Computed values

At the PET-OMAD-S (machine-learned potential) level, CdPbP2 (I-42d) shows an elastic constant C44 of 32.75 GPa, a Poisson's ratio (Hill average) of 0.311, a longitudinal speed of sound in a polycrystal of 3.803 km/s, a transverse speed of sound in a polycrystal of 1.990 km/s and an elastic Debye temperature of 222.3 K.